First-principles data

r2SCAN meta-GGA gives Nb2W2Ge3Si5 (space group Pmm2) a DOS within ~0.4 eV of EF of 0.256 states/eV per atom.

HSE06 hybrid DFT gives a neutral Ti vacancy (next to 4 Nb, 4 Pt and 6 Ti) in Ti4Nb3Pt2 (space group P-3m1) (36-atom cell, from the pure elements) (remark: doubtful: it includes the strain energy of another functional's geometry) an E_f of 3.35 eV.

N12-SX predicts that ordered CdS0.5Se0.5(100) (space group #59) (slab thickness = 7.8 Å) has a theoretical band gap of 0.98 eV.

HSE06 hybrid DFT gives ScYGe2(010) (space group #26) (slab thickness = 11.1 Å) a work function of 3.51 eV.